DFT results

formula	space group	case	method	remark	result
Al$_2$AsSb	R$\bar{3}$m	(010) face, 9.5 Å thick layer	DFT (PBEsol)	doubtful	density of states within about 0.2 eV of the Fermi level 0.392 states/eV per atom
Ga5NP4	Imm2	-	HSE06@PBE	-	calculated band gap 1.04 eV
Cu$_8$Sb	I4/mmm	neutral H at an interstitial site (H$_{i}$), 27 atoms per supercell	DFT-LDA	-	density of states within about 0.4 eV of the Fermi level 0.280 states/eV per atom
MnS$_2$ (manganese disulphide)	P6$_3$mc	ultrathin sheet, 1L nanosheet	MS1	-	ionization potential 5.64 eV